| crystal | symmetry | system | theory | remark | formation energy [eV per atom] |
|---|---|---|---|---|---|
| CuMgO2 | #187 | - | RPBE | - | -1.48 |
| tungsten phosphide | #186 | - | PET-MAD-S 1.6 (machine-learned potential) | - | 0.17 |
| Nb$_{3}$W$_{3}$C$_{5}$ | #8 | - | TPSS | doubtful: it includes the strain energy of another functional's geometry | -0.31 |
| AuPd$_{3}$In$_{4}$ | #156 | - | DFT (PBEsol) | - | -0.18 |
| WMoS2Te2 | P-6m2 | - | PET-OMAD-S+D3(BJ) (machine-learned potential) | - | -0.51 |
| Ta$_{3}$CrSe$_{8}$ | - | nanosheet | MACE-MPA-0 (machine-learned potential) | - | -0.72 |
| PdCo$_{2}$ | #194 | - | SevenNet-l3i5 (machine-learned potential) | - | 0.22 |
| Ti2TaNbN4 | Pmm2 | - | DFT (PBEsol) | - | -1.57 |
| Cl6 Cs1 In1 Li1 Rb1 | F-43m, no. 216 | - | DFT-LDA | - | -2.10 |
| InAlO$_{3}$ | #155 | - | PBE+D3(BJ) | doubtful: it includes the strain energy of another functional's geometry | -2.38 |
| CuZnO$_{2}$ | #26 | - | SevenNet-l3i5 (machine-learned potential) | - | -0.86 |
| Ta$_{3}$Si$_{4}$C$_{5}$Ge$_{2}$ | #8 | - | DFT (PBEsol) | - | 0.06 |